Within DFT-r2SCAN, a neutral aluminum monovacancy in chalcopyrite LiAlTe2 is found to have a change in net magnetic moment per vacancy of 1 Bohr magnetons.
Within DFT-PBEsol, a neutral N vacancy in Ti7TaN8 in Fm-3m is found to have a change in net magnetic moment per vacancy of 0.00 Bohr magnetons.
A neutral rhodium monovacancy in CaRh3Ge2 in P6/mmm was studied in DFT-r2SCAN, where its change in net magnetic moment per vacancy equals 0.00 Bohr magnetons.
A neutral indium monovacancy in chalcopyrite LiInSe2 was studied in r2SCAN+rVV10, where its change in net magnetic moment per vacancy equals 1 Bohr magnetons.